Computed values

* a-InGaZnO$_4$ (6.9 OH/nm²), surface O atom (bonded to Ga and In, and to Ta of the adsorbate; 0.4 Å below the adsorbate-free surface's top heavy atom) beside the adsorbed product of the step O-Ta(NtBu)(NEt2)2* + H2O → O-Ta(NtBu)(NEt2)(OH)* + HNEt2 (earlier: Ta(NtBu)(NEt2)3 binds at O-H and loses NEt2 as HNEt2), surface coverage 0.86 nm⁻²: r2SCAN+rVV10 (remark: one small patch, and a learned potential made the glass; the surface is metastable, as it has a lower form; the product may have lower forms) r(O-Ga) 1.90 Å, r(O-In) 2.04 Å, O–Ta bond length to the adsorbate 2.07 Å
* initially clean Si(111)-(2×2) adatom–rest-atom surface after adsorption of 2.6 Cl atoms per nm², 1.53 nm^2 surface supercell: r2SCAN+rVV10 (remark: a rebuilt layer, which a real surface needn't reach) initial mean Bader charge of surface Si later bonded to 1 added Cl 0.05 e, average Bader charge on surface Si atoms with 1 added Cl, after surface modification 0.70 e, initial mean bond distance to back-bonded Si neighbours, intact bonds, for surface Si that takes up 1 added Cl 2.392 Å, avg. Si-Si back bond length, modified surface, intact bonds, surface Si with 1 added Cl 2.378 Å
* rutile GeO$_2$, As–As defect pair (As$_\text{Ge}$–As$_\text{Ge}$), lowest formation energy configuration for each q: HSE06 (remark: the pair may not be bound; its two charges lie on unlike sites or axes; not checked against measurements) (+2/0) charge transition level above the VBM at -1.5% hydrostatic volume change 3.293 eV, (+2/0) charge transition level above the VBM at +1.5% hydrostatic volume change 3.074 eV, CTL (+2/0) referenced to the valence band edge, -2% in-plane biaxial strain on (001) 3.320 eV, CTL (+2/0) referenced to the valence band edge, +2% in-plane biaxial strain on (001) 3.126 eV, Fermi level above E$_V$ at which the stable charge state changes between +2 and 0, at -1% strain under uniaxial stress along [100] 3.200 eV, Fermi level above E$_V$ at which the stable charge state changes between +2 and 0, at +1% strain under uniaxial stress along [100] 3.172 eV
* amorphous phase of TiO$_2$, reaction Ti-O + CH3OH → Ti-OCH3 + H-O of one molecule with one Ti-O bond, bond selected as typical, Ti–O distance 1.97 Å, first shell of 6 O for the attacked Ti and 3 Ti for the leaving O, Ti–O–Ti angles involving the bond 102°, 145°: r2SCAN on r2SCAN+rVV10 geometries (remark: barely checked against measurements; a learned potential made the glass; other bonds change too; probably about 0.2 eV too low, to judge by coupled cluster on molecules; the search is unsure in glasses with a metal; includes the molecule's move from another atom, where it may react more easily; the attacked bond doesn't fully break) reaction barrier measured from the molecule's most stable state beside the bond 1.76 eV
* H$_3$PO$_4$-mediated hydrolytic Ge–Ge scission of Ge(GeH$_3$)$_2$(OH)-GeH$_3$, a cluster model for germanium, in water, microsolvated by 3 extra waters, 1 mol/L etchant, direct reaction without forming an adduct, not the most favorable path found: LC-ωPBE-D3(BJ)/SMD//B3LYP-D4 (remark: this method missed its lab check; ωB97M-V's barriers for Ge and SiGe are far above those from measured etch rates) Gibbs free energy barrier at 25 °C (largest rise from the reactants or any preceding minimum) 160.2 kJ mol⁻¹
* vapor-phase conversion of YCl$_3$ and AlI$_3$ into YCl$_2$I and AlClI$_2$ by exchange of ligands: ωB97M-V//ωB97X-D3(BJ) (remark: not checked against measurements) enthalpy change from reactants to products at 298 K -2.7 kJ mol⁻¹, Δ$_r$G(100 °C, 1 bar) -9.6 kJ mol⁻¹, Δ$_r$G(200 °C, 1 bar) -11.6 kJ mol⁻¹, Δ$_r$G(300 °C, 1 bar) -13.6 kJ mol⁻¹, Δ$_r$G(400 °C, 1 bar) -15.6 kJ mol⁻¹
* SiCl$_4$* → SiCl$_3$* + Cl* on Co/Si-terminated CoSi(100) with 1.9 EtCp/nm² preadsorbed, cell cross-section 1.56 nm^2: r2SCAN+rVV10//rev-vdW-DF2 (remark: the same calculation in rev-vdW-DF2 missed its lab check on clean surfaces' barriers; DFT didn't follow the whole path; the slab's lower magnetic state isn't used; the clean surface's cell may differ in width) ΔE$_{TS}$ relative to the clean surface (gas-phase reference for both) -0.01 eV
* perovskite CaTiO3 with 4 Ba for Ca and 4 Hf for Ti in 8 formula units, one quasi-random cell, stress-free, space group P1: r2SCAN+rVV10 (remark: not checked against measurements) oxygen character of the valence-band-edge states 0.97, Ti weight at the conduction band minimum (CBM) 0.84, Hf weight at the conduction band minimum (CBM) 0.07, O weight at the conduction band minimum (CBM) 0.07